Crystal & Case & Theory & Remark & Result \\
\hline
a-InGaO (In:Ga = 1:5) & Ga atom (neighbours O at 1.81, 1.83, 1.86 and 1.87 Å; nearest metal Ga at 3.02 Å; 2.45 Å from the defect) at interstitial H (charge +1; as a hydroxyl; nearest metals Ga at 2.4 Å, Ga at 2.5 Å, Ga at 2.6 Å, Ga at 3.0 Å and Ga at 3.4 Å) & HSE06 on r2SCAN geometries & such values missed their lab check; a learned potential made the glass & ⁷¹Ga C_Q 15.4 MHz; electric-field-gradient (EFG) asymmetry η 0.80 \\
a-InGaO (In:Ga = 1:1) & Ga atom (bonded to 6 O; 3.74 Å from the defect) at an O vacancy with one H 3.2 Å away (charge -1; as H on metal; the missing O was bonded to 3 In and 1 Ga; the metals nearest to the vacant site are Ga at 1.7 Å, In at 1.8 Å, In at 2.5 Å, Ga at 3.6 Å and Ga at 3.7 Å) & LAK on r2SCAN geometries & such values missed their lab check; a learned potential made the glass; metals trap two of the electrons, and in HSE06 such forms are almost never as stable as charge +1 & ⁷¹Ga C_Q -14.7 MHz \\
a-InGaZnO (In:Ga:Zn = 2:3:1) & Ga atom (bonded to 4 O at 1.81 to 1.95 Å), defect-free, melt-quenched sample 7 & r2SCAN with semicore states & such values missed their lab check; a learned potential made the glass & ⁷¹Ga C_Q -29.1 MHz \\
a-InGaZnO (In:Ga:Zn = 2:1:3) & Ga atom (bonded to 4 O; to 5 O without the defect; 2.39 Å from the defect) at an O vacancy holding one H (charge -1; as H on metal; the missing O was bonded to 2 In, 1 Ga and 1 Zn; nearest metals In at 1.8 Å, In at 2.2 Å, Ga at 2.4 Å, Zn at 2.8 Å and Zn at 3.4 Å) & r²SCAN & such values missed their lab check; a learned potential made the glass; it may ionize in a larger cell; metals trap two of the electrons, and in HSE06 such forms are almost never as stable as charge +1; includes a lasting rearrangement of the glass & ⁷¹Ga C_Q 24.4 MHz; electric-field-gradient (EFG) asymmetry η 0.48 \\
a-InGaZnO (In:Ga:Zn = 2:1:2) & Ga atom (bonded to 4 O; 3.20 Å from the defect) at an O vacancy with one H 2.2 Å away (charge -1; as H on metal; the missing O was bonded to 1 In and 3 Zn; the metals nearest to the vacant site are Zn at 1.5 Å, In at 1.9 Å, Zn at 2.4 Å, Zn at 2.5 Å and Zn at 3.7 Å) & HSE06 on r2SCAN geometries & such values missed their lab check; a learned potential made the glass; metals trap two of the electrons, and in HSE06 such forms are almost never as stable as charge +1; the sign means little, as η is near 1 & ⁷¹Ga C_Q 19.2 MHz \\
glassy Ga$_{2}$O$_{3}$ & Ga atom (bonded to 4 O at 1.78 to 1.96 Å), defect-free, melt-quenched sample 6 & r2SCAN with semicore states & such values missed their lab check; a learned potential made the glass & ⁷¹Ga C_Q 36.8 MHz \\
amorphous Ga-Zn oxide (Ga:Zn = 1:1) & Ga atom (with a share of the trapped electrons; neighbours O at 1.90, 1.91 and 1.91 Å; nearest metal Ga at 2.54 Å; 1.88 Å from the defect) at an O vacancy (charge 0; the missing O was bonded to 3 Ga; nearest metals Ga at 1.5 Å, Ga at 1.9 Å, Ga at 2.1 Å, Zn at 3.2 Å and Zn at 3.6 Å) & LAK on r2SCAN geometries & such values missed their lab check; a learned potential made the glass; includes a lasting rearrangement of the glass & ⁷¹Ga C_Q -24.1 MHz; electric-field-gradient (EFG) asymmetry η 0.46 \\
amorphous In-Ga-Zn oxide (In:Ga:Zn = 1:2:1) & Ga atom (with a share of the trapped electrons; neighbours O at 1.84, 1.91 and 2.02 Å; nearest metal Ga at 2.43 Å; 2.09 Å from the defect) at an O vacancy holding one H (charge -1; as H on metal; the missing O was bonded to 2 Ga and 1 Zn; nearest metals Ga at 1.4 Å, Ga at 2.1 Å, Zn at 2.6 Å, Ga at 2.9 Å and Ga at 3.1 Å) & HSE06 on r2SCAN geometries & such values missed their lab check; a learned potential made the glass; it may ionize in a larger cell; metals trap two of the electrons, and in HSE06 such forms are almost never as stable as charge +1; the sign means little, as η is near 1 & ⁷¹Ga C_Q -27.2 MHz; electric-field-gradient (EFG) asymmetry η 0.86 \\
a-InGaZnO (In:Ga:Zn = 3:2:1) & Ga atom (bonded to 4 O; 3.72 Å from the defect) at interstitial H (charge +1; as a hydroxyl; nearest metals In at 2.3 Å, In at 2.5 Å, In at 2.6 Å, Zn at 2.7 Å and In at 2.8 Å) & HSE06 on r2SCAN geometries & such values missed their lab check; a learned potential made the glass & ⁷¹Ga C_Q 16.2 MHz \\
a-GaZnO (Ga:Zn = 1:2) & Ga atom (bonded to 6 O at 1.90 to 2.30 Å), defect-free, melt-quenched sample 5 & r2SCAN with semicore states & such values missed their lab check; a learned potential made the glass & ⁷¹Ga C_Q -17.9 MHz \\
a-GaZnO (Ga:Zn = 5:1) & Ga atom (bonded to 4 O; 3.05 Å from the defect) at an O vacancy with two H 2.7 and 4.2 Å away (charge +2; as one H on metal and a hydroxyl; the missing O was bonded to 3 Ga; the metals nearest to the vacant site are Ga at 2.0 Å, Ga at 2.1 Å, Ga at 2.4 Å, Ga at 2.8 Å and Ga at 3.4 Å) & HSE06 on r2SCAN geometries & such values missed their lab check; a learned potential made the glass; the sign means little, as η is near 1 & ⁷¹Ga C_Q -23.0 MHz \\
a-InGaZnO (In:Ga:Zn = 1:4:1) & Ga atom (bonded to 4 O; 3.40 Å from the defect) at an O vacancy holding one H (charge -1; as H on metal; the missing O was bonded to 2 Ga and 1 Zn; nearest metals Ga at 1.5 Å, Ga at 1.5 Å, Zn at 2.1 Å, Zn at 3.5 Å and Zn at 3.6 Å) & HSE06 on r2SCAN geometries & such values missed their lab check; a learned potential made the glass; metals trap two of the electrons, and in HSE06 such forms are almost never as stable as charge +1 & ⁷¹Ga C_Q -29.3 MHz \\